According to MACE-MPA-0 (machine-learned potential), FHZr2 in No. 115 (remark: doubtful: it relaxed to a cell whose proportions differ from the given one's by over 8%) has a VRH shear modulus G of 26.23 GPa, an E_Hill of 73.44 GPa, an elastic constant C11 of 159.5 GPa, an elastic constant C12 of 83.25 GPa, an elastic constant C13 of 120.0 GPa and an elastic constant C33 of 146.1 GPa.
At the PBE level, C2TaTi in No. 166 shows an average volume per atom of 10.7 Å3/atom.
At the PBEsol level, a 2D form of GeMgSe3 (remark: doubtful) shows a vacuum work function of 6.41 eV.
According to PBEsol, Mg3O8Zn5 in No. 156 has an average volume per atom of 11.9 Å3/atom.
At the MACE-MPA-0 (machine-learned potential) level, HfNb3O8 in No. 65 (+1.6% strain applied along the [100] axis) shows an average volume per atom of 12.5 Å3/atom.
According to PBE+D3(BJ), MoS3Se5W3 in No. 156 has a unit cell dimension a of 3.231 Å, a c-axis lattice parameter of 25.07 Å, a ρ_calc of 8.343 g/cc, a mean distance to the closest neighbouring atom of 2.472 Å, a shortest Se–neighbor distance in the first coordination shell of 2.526 Å and a maximum distance from Se to its first-shell neighbors of 2.534 Å.
According to PBEsol, AgCuGa2Se4 in I-4 (at 3 GPa) has an average volume per atom of 22.1 Å3/atom.
According to MACE-MPA-0 (machine-learned potential), AgGaSeTe in No. 9 (ε_biax = +1.2% in the (001) plane) has a strain energy per atom of 0.957 meV atom⁻¹ and a mean biaxial stress (tension positive) of 0.442 GPa.
According to PBE, Cd2CoO6Te in No. 225 has an average volume per atom of 12.3 Å3/atom.
At the r2SCAN level, a 2D form of NiO5Ta2 shows a valence band maximum below the vacuum level of 5.98 eV.
At the GFN1-xTB (tight binding) level, S8SnTi2Zr in No. 12 (+1.5% strain applied along the [100] axis) (remark: doubtful: it relaxed to a cell whose proportions differ from the given one's by over 8%) shows an average volume per atom of 18.1 Å3/atom.
At the PBEsol level, GaO6Sc3 in No. 146 (at the lattice parameters of In3GaO6) shows a theoretical E_g (direct) of 4.042 eV.